Computed values

HSE06 predicts that monoclinic K6Si2H5S4F (C2) has a net magnetic moment μ of 0.00 μB per atom. r2SCAN predicts that tetragonal Ti35PdN36 (P4/mmm) has a net magnetic moment μ of 0.00 μB per atom. r2SCAN predicts that orthorhombic Tc2Mo2NbTaTi (Cmmm) has a net magnetic moment μ of 0.00 μB per atom. r2SCAN predicts that orthorhombic Pb3InRh2 (Fmm2) has a net magnetic moment μ of 0.00 μB per atom. r2SCAN gives pyrope garnet Al2Mg3Si3O12 a net magnetic moment μ of 0.00 μB per atom. r2SCAN+rVV10 gives SiBCP (P3m1) a net magnetic moment μ of 0.00 μB per atom. r2SCAN predicts that tetragonal AlAg11Li4 (I4/mmm) has a net magnetic moment μ of 0.00 μB per atom. r2SCAN predicts that tetragonal Al3AgLa (I4mm) has a net magnetic moment μ of 0.00 μB per atom.